Formula & System & Functional & Remark & log₁₀(k/s⁻¹) at 200 °C & log₁₀(k/s⁻¹) at 300 °C & log₁₀(k/s⁻¹) at 400 °C \\
\hline
outward migration of N at the FM Co(0001) surface & N adlayer at 4.2 at./nm² (2 at./cell), only the most weakly held atom starting below the surface, from its energetically preferred site within a depth of 2.15 Å to its preferred surface site & rev-vdW-DF2 + harmonic transition-state theory & not checked against measurements; a lower route may have been missed & 6.4 & 7.6 & 8.4 \\